{"formula": "low-density a-InGaZnO4 model with ρ = 5.24 g·cm⁻³", "case": "Zn atom (bonded to 4 O; 2.38 Å from the defect) at an O vacancy holding two H (charge +2; as one H on metal and a hydroxyl; the missing O was bonded to 2 Ga and 1 Zn; nearest metals Ga at 1.8 Å, Zn at 2.0 Å, Ga at 2.7 Å, Zn at 3.1 Å and Zn at 3.6 Å)", "xc": "DFT-r2SCAN", "remark": "such values missed their lab check; a learned potential made the glass", "C_Q (e²qQ/h) of ⁶⁷Zn [MHz]": -29.5, "electric field gradient asymmetry parameter": 0.52}